DFT results

According to hybrid DFT (HSE06), Ga₂ZnRh₄Mg (space group P4/mmm) has a density of states within about 0.4 eV of the Fermi level of 0.232 states/eV per atom.
At the rVV10 level, ZrHfS₂Se₂ (space group Pm) shows a volume of 24.4 Å³/atom.
According to HISS, CaAsP (space group Pm) (remark: doubtful: the cells may differ in a second way, such as a distortion that only some of them made, so their differences needn't come from the stated change) has an energy of mixing from CaAs2 and CaP2 in the P21/m structure of 25.12 meV/atom.
According to r2SCAN+D3(BJ), TiHf₂S₂Se₄ (space group P3̄m1) has a lattice constant a of 3.647 Å and a lattice constant c of 18.05 Å.
At the optB88-vdW level, a neutral Cd-on-In antisite (site 2 of 2) in CdIn2SnO6 (space group R3) (30-atom cell) shows a computed widest gap near the Fermi level of 1.021 eV and a computed gap between filled and empty levels of 0.000 eV.
At the DFT (r2SCAN) level, the CuCoTi₂(110) surface (space group P4mm) (film thickness 4.3 Å) shows a density of states within about 0.2 eV of the Fermi level of 0.922 states/eV per atom, a largest spin moment on one atom of 1.302 μB and a spin polarisation near the Fermi level of 1.39 %.
At the MGGAC level, the (010) surface of Ra2PdO3 (space group Immm) (8.2 Å film) shows a computed smallest direct gap of 0.961 eV.
According to hybrid DFT (HSE06), W2RuNi2Si4 (space group P3m1) has a density of states within about 0.2 eV of the Fermi level of 0.314 states/eV per atom.